Simulation summary

| Crystal | Space group | System | Theory | Lowest optical phonon at the zone centre (negative if imaginary) [cm⁻¹] |
|---|---|---|---|---|
| Fe₃MoSi₂ | P4/mmm | [001] axis strained uniaxially by +0.8% | HISS | 145.3 |
| AlB₆N₄P₃ | R3m | -1.5% biaxial strain parallel to (0001) | DFT (r2SCAN) | 107.7 |